Within DFT (r2SCAN), hexagonal Zn2GaO2N (P63mc) (temperature: 300) is found to have a lattice thermal conductivity along [001] at 300 K obtained by solving the BTE with r2SCAN force constants of 35.90 W/m-K. Within DFT (r2SCAN), rhombohedral ZnAlON (R3m) (temperature: 300, grain: 20) is found to have a lattice thermal conductivity along [001] at 300 K obtained by solving the BTE with r2SCAN force constants of 42.37 W/m-K. Within r2SCAN+rVV10, trigonal ScBeAsS (P3m1) (temperature: 300, grain: 20) is found to have a lattice thermal conductivity along [001] at 300 K obtained by solving the BTE with r2SCAN force constants of 16.98 W/m-K. monoclinic ordered Ga0.2Al0.8As (P21) (temperature: 300) was studied in DFT (r2SCAN), where its lattice thermal conductivity along [001] at 300 K obtained by solving the BTE with r2SCAN force constants equals 36.79 W/m-K. Within r2SCAN+rVV10, orthorhombic ordered GeSe0.5S0.5 (Pmc21) (temperature: 300) is found to have a lattice thermal conductivity along [001] at 300 K obtained by solving the BTE with r2SCAN force constants of 1.55 W/m-K. Within DFT (r2SCAN), tetragonal BaSm2PtO5 (P4/mbm) (temperature: 300) is found to have a lattice thermal conductivity along [001] at 300 K obtained by solving the BTE with r2SCAN force constants of 3.67 W/m-K. Within DFT (r2SCAN), trigonal MgSi12C12 (P3m1) (temperature: 300) is found to have a lattice thermal conductivity along [001] at 300 K obtained by solving the BTE with r2SCAN force constants of 57.76 W/m-K. Within r2SCAN+rVV10, InGaTe3Se2 (Cm) (temperature: 300) is found to have a lattice thermal conductivity along [001] at 300 K obtained by solving the BTE with r2SCAN force constants of 0.92 W/m-K. Within DFT (r2SCAN), rhombohedral AuAlO2 (R-3m) (temperature: 300) is found to have a lattice thermal conductivity along [001] at 300 K obtained by solving the BTE with r2SCAN force constants of 35.51 W/m-K. Within DFT (r2SCAN), rhombohedral ZnBeS2 (R3m) (temperature: 300) is found to have a lattice thermal conductivity along [001] at 300 K obtained by solving the BTE with r2SCAN force constants of 22.69 W/m-K. Within DFT (r2SCAN), triclinic Mg4Zr13O30 (P-1) (temperature: 300) is found to have a lattice thermal conductivity along [001] at 300 K obtained by solving the BTE with r2SCAN force constants of 1.34 W/m-K. Sr4Ga8Ge15 (R3) (temperature: 300) was studied in r2SCAN+rVV10, where its lattice thermal conductivity along [001] at 300 K obtained by solving the BTE with r2SCAN force constants equals 0.55 W/m-K. In the lab, Sr4Ga8Ge15 (type I clathrate, Pm-3n) shows a thermal conductivity of 0.9 W/(m K) (298 K).